Calculated properties

With r2SCAN+rVV10 on rescaled rev-vdW-DF2 geometries, we obtain for substitutional Ge at a site 1.5 Å below the W(100) surface (remark: the same calculation in rev-vdW-DF2 missed its lab check on pure metals) an energy to replace one tungsten atom with germanium using the elemental solids as reservoirs of 1.18 eV and an energy of segregation from the corresponding site 4.6 Å deep to this site (negative if favorable) of -0.36 eV.
With BEEF-vdW on rescaled rev-vdW-DF2 geometries, we obtain for P substituting for one Si atom at a depth of 4.4 Å in Si-terminated tetragonal WSi2(112) (remark: the same calculation in rev-vdW-DF2 missed its lab check on pure metals) a substitution energy of P for Si (P referenced to gas-phase PH3 minus 3/2 H2, Si to solid Si) of -0.08 eV.
With BEEF-vdW on rescaled rev-vdW-DF2 geometries, we obtain for one P atom filling a single Ni vacancy 1.6 Å beneath the Ni/Si-terminated (010) facet of NiSi (axes b < a < c, P relaxes off the site) (remark: the same calculation in rev-vdW-DF2 missed its lab check on pure metals; a host atom moved far off its site; metastable, as the impurity lies over 1 eV lower away from the site) an energy to replace one nickel atom with phosphorus, referred to gaseous PH3 less 3/2 H2 and to ferromagnetic solid nickel of 1.70 eV and an energy of segregation from the corresponding site 5.0 Å deep to this site (negative if favorable) of -1.01 eV.
With r2SCAN+rVV10 on rescaled rev-vdW-DF2 geometries, we obtain for W_Rh in the first atomic plane of stepped Rh(211) (remark: the same calculation in rev-vdW-DF2 missed its lab check on pure metals; the slab may have a lower magnetic state) an energy to replace one rhodium atom with tungsten using the elemental solids as reservoirs of 0.00 eV and an energy of segregation from the corresponding site 4.5 Å deep to this site (negative if favorable) of 0.86 eV.
Calculations on substitutional Ge at a site 0.3 Å below the Ru(10-11) surface with BEEF-vdW on rescaled rev-vdW-DF2 geometries (remark: the same calculation in rev-vdW-DF2 missed its lab check on pure metals) yield an energy to replace one ruthenium atom with germanium using the elemental solids as reservoirs of -1.34 eV and an energy of segregation from the corresponding site 4.4 Å deep to this site (negative if favorable) of -1.54 eV.
With r2SCAN+rVV10 on rescaled rev-vdW-DF2 geometries, we obtain for C_Ni in δ-Ni2Si(100) (Ni-terminated, 3.8 Å below the surface) (axes b < a < c, C relaxes off the site) (remark: the same calculation in rev-vdW-DF2 missed its lab check on pure metals; the clean slab may be magnetic) a C-for-Ni replacement energy (reservoirs: gaseous CH4 minus 2 H2, ferromagnetic bulk Ni) of 4.19 eV.
With BEEF-vdW on rescaled rev-vdW-DF2 geometries, we obtain for Al in place of one Nb atom 0.7 Å below the Si-terminated NbSi2(10-12) surface (remark: the same calculation in rev-vdW-DF2 missed its lab check on pure metals) an energy to replace one niobium atom with aluminum using the elemental solids as reservoirs of 1.42 eV and an energy of segregation from the corresponding site 4.1 Å deep to this site (negative if favorable) of -1.66 eV.
Calculations on P in place of one Si atom 2.3 Å below the Mo/Si-terminated tetragonal MoSi2(110) surface with RPBE on rescaled rev-vdW-DF2 geometries (remark: the same calculation in rev-vdW-DF2 missed its lab check on pure metals) yield a substitution energy of P for Si (P referenced to gas-phase PH3 minus 3/2 H2, Si to solid Si) of 0.23 eV and an energy of segregation from the corresponding site 4.5 Å deep to this site (negative if favorable) of -0.10 eV.
Calculations on substitutional Sb at a site 3.6 Å below the Cu(100) surface with r2SCAN+rVV10 on rescaled rev-vdW-DF2 geometries (remark: the same calculation in rev-vdW-DF2 missed its lab check on pure metals) yield a substitution energy of Sb for Cu (Sb referenced to gas-phase SbH3 minus 3/2 H2, Cu to solid Cu) of -0.68 eV and an energy of segregation from the corresponding site 5.4 Å deep to this site (negative if favorable) of 0.05 eV.
Calculations on one In atom filling a single Rh vacancy 0.2 Å beneath the Al/Rh-terminated (110) facet of RhAl (In relaxes off the site) with r2SCAN+rVV10 on rescaled rev-vdW-DF2 geometries (remark: the same calculation in rev-vdW-DF2 missed its lab check on pure metals) yield a substitution energy of In for Rh (In referenced to gas-phase InH3 minus 3/2 H2, Rh to solid Rh) of -1.08 eV and an energy of segregation from the corresponding site 4.3 Å deep to this site (negative if favorable) of -3.13 eV.
Calculations on one Br atom filling a single Al vacancy 4.2 Å beneath the Al/Ru-terminated (110) facet of RuAl with RPBE on rescaled rev-vdW-DF2 geometries (remark: the same calculation in rev-vdW-DF2 missed its lab check on pure metals) yield a substitution energy of Br for Al (Br referenced to gas-phase HBr minus ½ H2, Al to solid Al) of 5.02 eV.
Calculations on one W atom filling a single Ni vacancy 0.2 Å beneath the Al/Ni-terminated (110) facet of NiAl with BEEF-vdW on rescaled rev-vdW-DF2 geometries (remark: the same calculation in rev-vdW-DF2 missed its lab check on pure metals) yield a ΔE for host + W(s) → host with W replacing one Ni + Ni(s, ferromagnetic) of 2.48 eV and an energy of segregation from the corresponding site 4.2 Å deep to this site (negative if favorable) of 0.10 eV.
With rev-vdW-DF2, we obtain for one Si atom filling a single Sc vacancy 2.6 Å beneath the Al/Sc-terminated (111) facet of Al3Sc (remark: this method missed its lab check on pure metals) an energy to replace one scandium atom with silicon using the elemental solids as reservoirs of 2.72 eV and an energy of segregation from the corresponding site 4.9 Å deep to this site (negative if favorable) of -0.38 eV.
Calculations on one Zn atom replacing one Al atom 2.3 Å under the Al-terminated (001) face of theta-phase CuAl2 with rev-vdW-DF2 (remark: this method missed its lab check on pure metals; run without spin, though it may be magnetic) yield an energy to replace one aluminum atom with zinc using the elemental solids as reservoirs of 0.24 eV and an energy of segregation from the corresponding site 4.7 Å deep to this site (negative if favorable) of -0.01 eV.
With BEEF-vdW on rescaled rev-vdW-DF2 geometries, we obtain for Si in place of one Al atom 4.0 Å below the Al-terminated Al3Ta(110) surface (remark: the same calculation in rev-vdW-DF2 missed its lab check on pure metals) an energy to replace one aluminum atom with silicon using the elemental solids as reservoirs of 0.15 eV.
Calculations on one carbon atom replacing a host atom 3.4 Å beneath the (100) face of ferromagnetic nickel (C relaxes off the site) with BEEF-vdW on rescaled rev-vdW-DF2 geometries (remark: the same calculation in rev-vdW-DF2 missed its lab check on pure metals) yield a C-for-Ni replacement energy (reservoirs: gaseous CH4 minus 2 H2, ferromagnetic bulk Ni) of 3.24 eV and an energy of segregation from the corresponding site 5.2 Å deep to this site (negative if favorable) of 0.03 eV.
With r2SCAN, we obtain for Cu substituted at the Ta position in non-crystalline Cu50Ta50 (mean over sites) (remark: not checked against measurements; a learned potential made the glass; only 2 sites gave a value) an E_sub (vs. bulk Cu and bulk Ta) of 0.53 eV.
Calculations on stepped Ir(211) with one Ir atom at a depth of 2.2 Å replaced by Pt with RPBE on rescaled rev-vdW-DF2 geometries (remark: the same calculation in rev-vdW-DF2 missed its lab check on pure metals) yield an energy to replace one iridium atom with platinum using the elemental solids as reservoirs of 0.21 eV and an energy of segregation from the corresponding site 4.6 Å deep to this site (negative if favorable) of -0.06 eV.
With rev-vdW-DF2, we obtain for Sc-terminated ScSi(010) with one Si atom 5.4 Å below the surface replaced by O (axes c < a < b, O relaxes off the site) (remark: this method missed its lab check on pure metals) a substitution energy of O for Si (O referenced to gas-phase H2O minus H2, Si to solid Si) of 0.07 eV.
Calculations on stepped Mo(321) with one Mo atom at a depth of 4.0 Å replaced by N (N relaxes off the site) with BEEF-vdW on rescaled rev-vdW-DF2 geometries (remark: the same calculation in rev-vdW-DF2 missed its lab check on pure metals) yield a substitution energy of N for Mo (N referenced to gas-phase NH3 minus 3/2 H2, Mo to solid Mo) of 2.59 eV.
With PBEsol on r2SCAN geometries, we obtain for Sn substituted at the Ti position in non-crystalline TiN (mean over sites) (remark: not checked against measurements; a learned potential made the glass) an E_sub (vs. bulk Sn and bulk Ti) of 4.81 eV.
Calculations on a single As-for-Rh substitution 0.8 Å deep in Si-terminated RhSi(011) (MnP prototype) (axes b < a < c, As relaxes off the site) with RPBE on rescaled rev-vdW-DF2 geometries (remark: the same calculation in rev-vdW-DF2 missed its lab check on pure metals; metastable, as the impurity lies lower away from the site) yield a substitution energy of As for Rh (As referenced to gas-phase AsH3 minus 3/2 H2, Rh to solid Rh) of 1.50 eV.
With RPBE on rescaled rev-vdW-DF2 geometries, we obtain for Ti in place of one Si atom in the top plane of the Si-terminated C54-TiSi2(111) surface (axes a < b < c, Ti relaxes off the site) (remark: the same calculation in rev-vdW-DF2 missed its lab check on pure metals; the clean surface is partly reconstructed) an energy to replace one silicon atom with titanium using the elemental solids as reservoirs of 0.85 eV and an energy of segregation from the corresponding site 4.4 Å deep to this site (negative if favorable) of 0.07 eV.
Calculations on Ru/Si-terminated RuSi(110) (CsCl structure) with one Si atom at a depth of 4.2 Å replaced by F with r2SCAN+rVV10 on rescaled rev-vdW-DF2 geometries (remark: the same calculation in rev-vdW-DF2 missed its lab check on pure metals) yield a substitution energy of F for Si (F referenced to gas-phase HF minus ½ H2, Si to solid Si) of 3.77 eV.
Calculations on Si-terminated Mo3Si(110) with one Mo atom 4.1 Å below the surface replaced by S with BEEF-vdW on rescaled rev-vdW-DF2 geometries (remark: the same calculation in rev-vdW-DF2 missed its lab check on pure metals) yield a substitution energy of S for Mo (S referenced to gas-phase H2S minus H2, Mo to solid Mo) of 1.89 eV.
With r2SCAN+rVV10 on rescaled rev-vdW-DF2 geometries, we obtain for Si-terminated IrSi(011) with one Ir atom 0.6 Å below the surface replaced by N (axes b < a < c, N relaxes off the site) (remark: the same calculation in rev-vdW-DF2 missed its lab check on pure metals) a substitution energy of N for Ir (N referenced to gas-phase NH3 minus 3/2 H2, Ir to solid Ir) of 2.51 eV.
With r2SCAN, we obtain for Cu substituted at the Ti position in non-crystalline Ti38B25N37 (mean over sites) (remark: not checked against measurements; a learned potential made the glass) an E_sub (vs. bulk Cu and bulk Ti) of 3.05 eV.
With RPBE on rescaled rev-vdW-DF2 geometries, we obtain for Cu in place of one Ni atom 3.8 Å below the Si-terminated NiSi2(111) surface (remark: the same calculation in rev-vdW-DF2 missed its lab check on pure metals) a ΔE for host + Cu(s) → host with Cu replacing one Ni + Ni(s, ferromagnetic) of 1.81 eV.
Calculations on substitutional W at a site 3.9 Å below the Pd(100) surface with RPBE on rescaled rev-vdW-DF2 geometries (remark: the same calculation in rev-vdW-DF2 missed its lab check on pure metals) yield an energy to replace one palladium atom with tungsten using the elemental solids as reservoirs of -1.33 eV.
Calculations on one C atom filling a single Ti vacancy 5.1 Å beneath the Si/Ti-terminated (0001) facet of Ti5Si3 (C relaxes off the site) with RPBE on rescaled rev-vdW-DF2 geometries (remark: the same calculation in rev-vdW-DF2 missed its lab check on pure metals) yield a substitution energy E_subst with CH4 gas minus 2 H2 as the C source and solid Ti as the Ti sink of 3.68 eV.